DFT results

* non-crystalline In-Zn oxide of metal composition In:Zn = 1:5, Zn atom (bonded to 4 O; 2.93 Å from the defect) at an O vacancy (charge +2; the missing O was bonded to 3 In; nearest metals In at 2.1 Å, In at 2.3 Å, In at 2.9 Å, Zn at 2.9 Å and Zn at 3.1 Å): HSE06 on r2SCAN geometries (remark: such values missed their lab check; a learned potential made the glass; includes a lasting rearrangement of the glass) ⁶⁷Zn quadrupole coupling constant (C_Q) -22.4 MHz